First-principles data

Q: What does PBE give for Ag$_2$Bi$_2$Cs$_3$K (#6)?
A: The mean K–neighbor distance (15 nearest neighbors) is 4.274 angstrom and the mean Cs–neighbor distance (15 nearest neighbors) is 4.253 angstrom.